compound & symmetry & system & method & remark & result \\
\hline
gaseous C2H3 & - & name: vinyl radical & CCSD(T)//ωB97X-D3(BJ) & not checked against measurements & vertical IP 9.54 eV; vertical EA 0.12 eV; negative-ion vertical detachment energy 1.13 eV \\
the gas-phase ion-pair formation e⁻ + YCl3(SMe2) → YCl2(SMe2)⁺ + Cl⁻ + e⁻ & - & - & ωB97M-V//ωB97X-D3(BJ) & not checked against measurements & thermochemical threshold E$_{th}$(0 K) 7.56 eV \\
α-quartz SiO$_{2}$(0001) with a geminal silanol density of 9.7 nm⁻² & - & I atom (bonded to Hf; one of 4 alike) of intact adsorbed HfI4, surface coverage 0.70 nm⁻² & PBEsol ΔSCF on r2SCAN+rVV10 geometries & its lab check passed, but had no case like this & BE(I 3d5/2) relative to E$_{vac}$ of the surface prior to adsorption (single-line experimental calibration) 625.18 eV \\
[Co(H$_{2}$O)$_{6}$]²⁺ + C$_{4}$H$_{4}$O$_{6}$²⁻ = [Co(C$_{4}$H$_{4}$O$_{6}$)(H$_{2}$O)$_{3}$] + 3 H$_{2}$O (aqueous) & - & ligand, in any protonation state: L-tartrate & r2SCAN-D4/SMD//B3LYP-D4 with no outer waters & the same calculation in ωB97M-V/SMD missed its lab check; the method's mean absolute error on like measurements is 8.8 log units & log10 of the complex formation constant at 25 °C 10.3 \\
gaseous CuCp(thf) & - & name: (cyclopentadienyl)(tetrahydrofuran)copper & ωB97M-V//ωB97X-D3(BJ) & - & C 2p component of the MO emptied upon vertical ionization 76 %; Cu 3d component of the MO emptied upon vertical ionization 21 %; RMS radius of the orbital vacated by vertical ionization 1.8 angstrom \\
ZrO$_{2}$ with the monoclinic P21/c structure and dual cation substitution by Sc (6.25%) and V (6.25%) & - & 0 GPa, Zr$_{28}$Sc$_{2}$V$_{2}$O$_{64}$ quasirandom supercell, single configuration & LDA & - & orientationally averaged static dielectric constant, clamped cell 23.4; smallest eigenvalue of the static ε$_{r}$ tensor at zero strain change 16.8; intermediate principal static dielectric constant (strain-clamped) 24.8; largest eigenvalue of the static dielectric tensor at fixed strain 28.6 \\
w-Al$_{0.67}$Sc$_{0.33}$N with Ca at 12.5% of the metal sites and charge-balancing vacancies at 4.17% of the N sites & - & 0 GPa, Al$_{26}$Sc$_{16}$Ca$_{6}$N$_{46}$ quasirandom supercell, single configuration & HSE06 & the same calculation in r2SCAN+rVV10 missed its lab check & ε$_{∞}$ perpendicular to c 4.88; ε$_{∞}$ parallel to c 5.14 \\
Ni(dmap) adsorbed on Ni-terminated δ-Ni2Si(100) (axes b < a < c) & - & dmap: 1-dimethylamino-2-propoxide & optB88-vdW//rev-vdW-DF2 & the same calculation in rev-vdW-DF2 missed its lab check & formation energy E$_{f}$ with respect to solid nickel and gaseous CH$_{4}$, H$_{2}$O, NH$_{3}$ and H$_{2}$ 2.53 eV \\
interstitial H at the Al$_{3}$Sc(111)/Ti(0001) coincidence interface & - & interfacial solute density of one atom per 0.87 nm², 1:4 surface cells in coincidence at 0°, titanium layer strained by -1.6% and -1.6% & RPBE & the same calculation in r2SCAN missed its lab check; an idealized interface, with no sites tried inside the Ti; the conductor would break within itself first & Rice-Wang strengthening energy per solute atom (positive = strengthening, negative = embrittling), solute remaining on the Al$_{3}$Sc surface 0.21 eV \\
Nb on W's site beside N on S's site in free-standing monolayer 2H-WS2 & - & - & HSE06 & a lower bound, as the guest's own compounds aren't counted; not checked against measurements & defect formation energy (DFE) for charge state 0 (W-rich, Nb source: bcc Nb, N source: N$_{2}$ gas) -0.22 eV; defect formation energy (DFE) for charge state 0 (S-rich, Nb source: bcc Nb, N source: N$_{2}$ gas) -1.59 eV \\
amorphous In-Ga-Zn oxide (In:Ga:Zn = 1:4:1) & - & In atom (bonded to 6 O; 2.25 Å from the defect) at an O vacancy holding one H (charge +1; as H on metal; the missing O was bonded to 1 In and 2 Ga; nearest metals Ga at 1.7 Å, Ga at 1.9 Å, In at 2.2 Å, Ga at 3.4 Å and In at 3.4 Å) & HSE06 on r2SCAN geometries & such values missed their lab check, which had only other elements; a learned potential made the glass; the sign means little, as η is near 1 & ¹¹⁵In quadrupolar coupling constant C_Q -182 MHz \\
TaC/o-HfO$_{2}$/TaC stack in short circuit ((001)-oriented Pca2_1 film, C-terminated (111) electrodes) & - & 8 cation planes thick, rock-salt TaC strained to fit the film, single domain, polarization counted from cubic fluorite, planes counted from the interface that the polarization points away from & r2SCAN+rVV10 & not checked against measurements; an electrode reconstructed; an interface reacted & electronic density of states D(E$_{F}$) in cation layer 1 0.045 per eV per cation; electronic density of states D(E$_{F}$) in cation layer 2 0.0026 per eV per cation; electronic density of states D(E$_{F}$) in cation layer 3 0.00012 per eV per cation; electronic density of states D(E$_{F}$) in cation layer 4 9.9e-06 per eV per cation; electronic density of states D(E$_{F}$) in cation layer 5 1.6e-05 per eV per cation; electronic density of states D(E$_{F}$) in cation layer 6 0.00020 per eV per cation \\
cyclo[C(CH(CH$_{3}$)$_{2}$)CHCHC(CH$_{3}$)(O)CHCH](ads) on Ru(10-11) & - & - & rev-vdW-DF2 & this method missed its lab check & formation energy (gas-phase references: CH$_{4}$, H$_{2}$O, H$_{2}$) 6.08 eV \\
gaseous Ru(allyl)2(cod) & - & name: bis(allyl)(1,5-cyclooctadiene)ruthenium & r2SCAN-D4//ωB97X-D3(BJ) & not checked against measurements; the ion is at best metastable & adiabatic EA with rearrangement of the anion 0.13 eV; VDE of the anion after isomerisation 1.61 eV \\
SiCl$_{3}$ + F channel of gas-phase SiFCl$_{3}$ dissociation & - & - & B2GP-PLYP-D3(BJ)//ωB97X-D3(BJ) & not checked against measurements & energy required to break the bond at T = 0 K 6.53 eV \\
amorphous In-Ga-Zn oxide (In:Ga:Zn = 2:3:1) & - & In atom (bonded to 5 O at 2.09 to 2.21 Å), defect-free, quenched sample 1 & r²SCAN & such values missed their lab check, which had only other elements; a learned potential made the glass & ¹¹⁵In quadrupolar coupling constant C_Q 323 MHz; electric field gradient asymmetry parameter 0.30 \\
SiGe:In (F-43m, N_In = 7.3×10²⁰ cm⁻³, 3.12% of Ge sites) & - & long-range-ordered alloy, periodic impurities in the neutral charge state, lattice vectors from r2SCAN before doping, defect point group -43m & r²SCAN & not checked against measurements & average first-shell distance around indium 2.515 angstrom; In off-center displacement 0.00 angstrom; mean nearest-neighbour distance at the substitution site in the pristine host 2.402 angstrom \\
1T-Nb$_{2}$CS$_{2}$ & P-3m1 & r2SCAN-optimized geometry & HSE06 + Boltzmann transport with a constant relaxation time & the same calculation in r2SCAN missed its lab check on Hall coefficients for a constant mean free path; without dispersion, so weakly bound layers or chains may lie too far apart; so anisotropic that a polycrystal's value can lie far from the mean; numerically unsure, as it hardly conducts in one direction & ordinary R$_{H}$ (B ∥ a, B → 0, 295 K) -0.456 ×10⁻¹⁰ m³/C; low-field ordinary Hall coefficient R$_{H}$ at 295 K for B ∥ c -2.33 ×10⁻¹⁰ m³/C; 295 K ordinary Hall coeff. (low field, avg. over directions, − for electrons, + for holes) -1.08 ×10⁻¹⁰ m³/C \\
MoP & P-6m2 & free-standing (0001) nanofilm (thickness 0.8 nm), 5 atomic layers, Mo-terminated on both sides, ordered F adlayer of 5.5 atoms/nm² on the top surface, T = 300 K, transport along [1-100] & r²SCAN & not checked against measurements & ballistic electrical conductance per unit width with a rigid -0.2 eV shift of the Fermi level 8.59 G₀/nm; ballistic electrical conductance per unit width with a rigid -0.1 eV shift of the Fermi level 7.11 G₀/nm; ballistic electrical conductance per unit width with a rigid +0.1 eV shift of the Fermi level 5.63 G₀/nm; ballistic electrical conductance per unit width with a rigid +0.2 eV shift of the Fermi level 5.14 G₀/nm \\
interstitial H near the interface of amorphous HfO2 on amorphous InGa3Zn2O8 & - & 1.1 Å into the amorphous InGa3Zn2O8 from interface 1, bonded to 1 O at charge +1, bonded to 2 Zn at charge -1, Fermi level at the VBM of amorphous InGa3Zn2O8, against H2 molecules & HISS & one site in one model; not checked against measurements & E$_{f}$ (q = +1) -4.25 eV; E$_{f}$ (q = -1) 4.81 eV \\
bare Cu(111) & - & reaction [C5H4N]* + Ru(dmbd)(CO)3 → [C5H4N]Ru(dmbd)(CO)2* + CO (Ru(dmbd)(CO)3 = tricarbonyl(2,3-dimethylbutadiene)ruthenium) at a full inhibitor layer of pyridine (bound by pyridine → C5H4N* + ½ H2; 4.7 per nm²), less one molecule per cell,, 1.48 nm² cell, gas at 10 Pa & transition-state theory on rev-vdW-DF2//r2SCAN+rVV10 & not checked against measurements; from a constrained structure, not a true saddle; the final products' energy is unknown; with estimated vibrations & common logarithm of the net per-site reaction rate in s⁻¹ at 150 °C, competition from other reactions ignored -42.3; common logarithm of the net per-site reaction rate in s⁻¹ at 250 °C, competition from other reactions ignored -34.9; common logarithm of the net per-site reaction rate in s⁻¹ at 350 °C, competition from other reactions ignored -29.8 \\
6R-CaSi$_{2}$ & - & - & RPBE + Boltzmann transport & the same calculation in r2SCAN missed its lab check & a-axis electron mean free path at 295 K, ρλ/ρ$_{ph}$ 12.8 nm; electron mean free path in the c direction at 295 K, as the ρλ product over the electron-phonon resistivity 26.0 nm; current-weighted average electronic mean free path in the a direction at 295 K 14.6 nm; current-weighted electron mean free path along the c axis at 295 K 29.5 nm \\
bixbyite In2O3 & Ia-3 & Cd on In's site, on the 24d site with 6 O neighbours at a mean 2.19 Å & r²SCAN & this charge state isn't settled & Cd–O nearest-neighbour bond length for charge +1 2.16 angstrom; off-center distance of the Cd dopant, charge state +1 0.01 angstrom; Cd–O nearest-neighbour bond length for charge -1 2.22 angstrom; off-center distance of the Cd dopant, charge state -1 0.01 angstrom \\
m-HfO$_{2}$ & - & Hf-site Mn, charge -2, spin 5/2, about C1 symmetry, nucleus: O with 2 Hf at 1.96 to 2.05 Å and 1 Mn at 2.09 Å, 2.09 Å from the atom with the most spin & PBEsol on HSE06 geometries & - & a$_{iso}$(¹⁷O) -8.19 MHz; anisotropic part b of the ¹⁷O hyperfine interaction (A∥ = a$_{iso}$ + 2b) -1.33 MHz; eQV_zz/h at the ¹⁷O nucleus 0.26 MHz; net spin within the atom's Voronoi cell 0.068 electrons \\
clean (100)-oriented TiN surface & - & reaction [C3H7O]* + Ru(EtCp)2 → EtCp* + [C3H7O]Ru(EtCp) (Ru(EtCp)2 = bis(ethylcyclopentadienyl)ruthenium) at a full inhibitor layer of isopropanol (bound by iPrOH → C3H7O* + ½ H2; 5.0 per nm²), less one molecule per cell,, surface cell area 1.78 nm², p = 10 Pa & transition-state theory on r2SCAN+rVV10 & not checked against measurements; from a constrained structure, not a true saddle; with estimated vibrations & log10(A / s⁻¹) for the reaction from the adsorbed state at 250 °C 13.5; log10 of the rate constant from the adsorbed state in s⁻¹ at 250 °C -40.0 \\
adlayer of N(CH$_{3}$)$_{2}$ on the Al termination of Al$_{3}$Ta(110) & - & cell cross-section 1.4 nm^2 & rev-vdW-DF2 & not checked against measurements; lies above a mixture of thinner and denser layers in rev-vdW-DF2 & mean energy of formation per adspecies at a surface density of 5.0 nm⁻², relative to CH$_{4}$(g), NH$_{3}$(g) and H$_{2}$(g) 1.15 eV \\
amorphous In-Ga-Zn-O (In:Ga:Zn = 5:1:3) & - & O atom (bonded to 3 In and 1 Zn; 3.41 Å from the defect) at an O vacancy (charge 0; the missing O was bonded to 4 In; nearest metals In at 1.7 Å, In at 1.9 Å, In at 2.1 Å, In at 2.6 Å and Zn at 3.2 Å) & r²SCAN & not checked against measurements; a learned potential made the glass; it may ionize in a larger cell; with the core hole its sign may differ & initial-state contribution to the O 1s binding energy shift from the average over O atoms in the defect-free film 0.28 eV; ΔE$_{B}$(O 1s, initial state) with respect to the same site in the defect-free cell 0.40 eV \\
gas-phase reaction HfCpCl3 + C6H5OH → Hf(OC6H5)Cl3 + CpH & - & second reactant: a molecular model of a phenolic hydroxyl; surface modeled: an oxidised carbon mask, or a resist & ωB97M-V//ωB97X-D3(BJ) & not checked against measurements & ΔH‡ (298 K, singlet path, vs. separated reactants) 77.4 kJ/mol \\
unsupported 2-cation-layer Hf$_{0.5}$Zr$_{0.5}$O$_{2}$ (101) slab cleaved from the tetragonal P42/nmc phase & - & indexed on a 3.6 × 3.6 × 5.2 Å cell, Hf and Zr in alternate planes, in-plane lattice relaxed, with areas as cut, bare & r2SCAN+rVV10 & not checked against measurements; the film left that phase as it relaxed, and what it became depends on the search & layer-averaged cation Bader charge (cation layer 1 from the surface, mean of top and bottom) 2.67 e \\
amorphous In-Ga-Zn-O (In:Ga:Zn = 1:3:2) & - & O atom (neighbours Ga at 1.88 Å (which has 4 O), Ga at 1.91 Å (4 O), Zn at 2.00 Å (5 O), In at 2.30 Å (5 O)), defect-free, melt-quenched sample 3, broadened by 1 eV, energy scale aligned to the experimental peak of ZnO & LAK with a full core hole on r2SCAN geometries & not checked against measurements; a learned potential made the glass & oxygen K-edge photoabsorption cross section at peak 1 of 4 0.99 Mb; oxygen K-edge photoabsorption cross section at peak 2 of 4 1.27 Mb; peak absorption cross section σ$_{peak}$ at the oxygen K edge (3rd peak out of 4) 0.35 Mb; σ$_{abs}$ at the 4th of 4 O K-edge maxima 0.35 Mb \\
clean Co(0001) & - & Cl atom (in Cl3Mo; bonded to Mo) of the adsorbed product of the step MoCl4* → MoCl3* + Cl* (earlier: MoCl5 dissociates at its bond to Cl), surface coverage 1.19 nm⁻² & PBEsol ΔSCF on r2SCAN+rVV10 geometries & not checked against measurements; the product may have lower forms & Cl 2p3/2 binding energy shift relative to Cl bonded to H in gas-phase HCl (work function of the adsorbate-free surface added) -3.84 eV \\
reaction Co(tmeda)Cl* → Co(tmeda)* + Cl* on Al/Co-terminated CoAl(110) & - & tmeda: tetramethylethylenediamine & harmonic transition-state theory on RPBE//rev-vdW-DF2 & may include the slab's own magnetism; the program warned about an electronic state & log10 of the rate constant of the forward reaction in s⁻¹ at 200 °C 12.8; log10 of the rate constant of the forward reaction in s⁻¹ at 300 °C 12.8; log10 of the rate constant of the forward reaction in s⁻¹ at 400 °C 12.8; log10 of the reverse reaction rate per site in s⁻¹ at unit coverages and 300 °C 5.6 \\